Computed values

Q: What does r2SCAN+rVV10 give for an MFM capacitor at V = 0 (film: Pca21 Hf0.5Zr0.5O2 (001), both electrodes: W (110)) (8 cation layers thick, ordered cation sublattice, bcc W matched to the film's in-plane cell, single-domain model with abrupt interfaces, polarization taken relative to cubic fluorite, Pt-substituted first electrode plane at the top interface, polarization pointing away from that interface) (remark: not checked against measurements; an electrode reconstructed)?
A: The normal component of the zero-field polarization for the geometry of the film's central layers, measured from centrosymmetric cubic fluorite is 52.8 μC/cm2, the electric flux density at the center of the film is 52.3 μC/cm2 and the mid-film ε⊥ (vs. bulk clamped to the film's in-plane lattice) is -0.1 %.

Q: What does r2SCAN+rVV10//rev-vdW-DF2 give for cyclic C(CH3)(NCH3)N(CH3)Si adsorbed on the Co(0001) surface (remark: the same calculation in rev-vdW-DF2 missed its lab check)?
A: The E_form using CH4, NH3, SiH4 and H2 gases as references is 3.86 eV.